monoclinic copper diphosphide (CuP<sub>2</sub>) (space group P2<sub>1</sub>/c) by PBEsol -> formation energy -0.16 eV per atom; vs lab value: formation enthalpy -121 kJ/mol (298 K)
Nb4W2Mo3 (space group P-3m1), Hf substituting for Nb (14-fold site), 1 in 16 by PBEsol (remark: doubtful: the average over energy may be far from the value at the Fermi level itself, and can even change the other way) -> density of states within about 0.4 eV of the Fermi level 0.601 states/eV per atom
monoclinic SnW<sub>4</sub>S<sub>10</sub> (space group Cm), isolated sheet, 2 layers by GAM (remark: doubtful) -> ionization energy 5.40 eV
tetragonal HfBa<sub>2</sub>S<sub>2</sub>Se<sub>2</sub> (space group I4/mmm), (100)-oriented surface, 4.9 Å film by HSE06 -> surface energy 0.40 J/m²
rhombohedral Cu<sub>3</sub>K<sub>2</sub>RbAs<sub>2</sub> (space group R-3m), Vac<sub>As</sub><sup>0</sup>, 32-atom cell by r2SCAN+rVV10 (remark: doubtful: the moment doesn't fit the electron count, so bands are partly filled on this k-mesh) -> calculated widest gap near the Fermi level 1.008 eV, calculated gap between filled and empty levels 0.000 eV
perovskite YTiO3 (space group Pnma), Si substituting for O (4-fold site), 1 in 24 by PBEsol (remark: doubtful) -> substitution energy 8.01 eV
orthorhombic GaTi<sub>3</sub> (space group Pmmn), (001)-oriented surface, 10.2 Å film by HISS -> calculated band gap 0.00 eV
orthorhombic Ga<sub>2</sub>In<sub>5</sub>Sb<sub>7</sub> (space group F222), Sn<sub>In</sub> (site 3 of 3), 1 in 15 by PBEsol -> substitution energy 0.04 eV
orthorhombic ordered Ba<sub>0.5</sub>Sr<sub>0.5</sub>O<sub>2</sub> (space group Cmmm) by PBEsol -> energy of mixing from BaO2 and SrO2 in the I4/mmm structure 28.52 meV/atom
orthorhombic AgCo<sub>3</sub> (space group Pmmn) by r²SCAN -> formation energy 0.30 eV per atom
monoclinic Cu<sub>3</sub>NiPt (space group C2), Pd<sub>Ni</sub>, 1 in 7 by N12 (remark: doubtful: it includes the strain energy of another functional's geometry) -> substitution energy -0.36 eV
cubic RuNbTa<sub>2</sub> (space group Fm-3m), (110)-oriented surface, 9.0 Å film by PBEsol -> density of states within about 0.2 eV of the Fermi level 0.981 states/eV per atom
hexagonal BiMnMg<sub>14</sub> (space group P-6m2), Mn<sub>i</sub><sup>0</sup>, 32-atom cell, from the pure elements by PBEsol (remark: doubtful: this method may have relaxed the cell to another structure than the given one) -> formation energy 1.76 eV
KNa2PO3S (space group Cm), neutral K vacancy, 32-atom cell by r²SCAN -> net spin moment of the cell 1 μB, largest spin moment on one atom 0.144 μB
tetragonal Ru<sub>3</sub>Ti<sub>5</sub> (space group P4/mmm), (110)-oriented surface, 6.5 Å film by LDA -> density of states within about 0.2 eV of the Fermi level 0.896 states/eV per atom
hexagonal FeVSb (space group P6<sub>3</sub>/mmc), (11-20)-oriented surface, 8.7 Å film by PBEsol (remark: doubtful) -> calculated band gap 0.00 eV
Fe2Co3Ni2 (space group C2/m) by MACE-MPA-0 (machine-learned potential) -> bulk modulus 174 GPa
hexagonal Ni<sub>6</sub>PdFe (space group P-6m2), Vac<sub>Ni</sub><sup>0</sup> (site 1 of 2), 24-atom cell by BEEF-vdW -> density of states within about 0.4 eV of the Fermi level 1.192 states/eV per atom, spin polarisation near the Fermi level -64.59 %, largest spin moment on one atom 2.923 μB
rhombohedral Al<sub>3</sub>Fe<sub>8</sub> (space group R-3m), (10-11)-oriented surface, 6.9 Å film by r²SCAN -> density of states within about 0.2 eV of the Fermi level 0.606 states/eV per atom, spin polarisation near the Fermi level -39.05 %, largest spin moment on one atom 2.869 μB
trigonal Sn<sub>3</sub>ZrS<sub>5</sub>Se<sub>3</sub> (space group P3m1) by HSE06+D3 -> lattice constant a 3.713 Å, lattice constant c 24.83 Å
tetragonal ULiN<sub>2</sub> (space group I4<sub>1</sub>/amd), (001)-oriented surface, 16.5 Å film by r²SCAN -> surface energy 0.85 J/m²
tetragonal AlGaBeSe<sub>4</sub> (space group I-4), Vac<sub>Al</sub><sup>0</sup>, 56-atom cell by LDA -> net spin moment of the cell 2.976 μB, largest spin moment on one atom 0.234 μB
Au2Cu3, (001) film, about 15 Å thick, with Ag for the outermost Au by HSE06 -> work function 4.06 eV
orthorhombic Ni<sub>5</sub>Pt<sub>6</sub>P (space group Immm), (010)-oriented surface, 10.4 Å film by PBEsol+DMFT -> largest lasting moment of a d shell in the paramagnet 0.779 μB, largest instantaneous moment of a d shell 1.071 μB, mass enhancement of the quasiparticles 2.653